First-principles data

AM05 predicts that tetragonal RbMg<sub>4</sub>P<sub>2</sub>As (space group P4/mmm, tetragonal) has a heat of formation of -0.59 eV/atom.